Calculated properties

Within r2SCAN+U, v_O^× in βII-Li3VO4 (oxygen chemical potential at its upper limit) is found to have a formation enthalpy of 5.67 eV.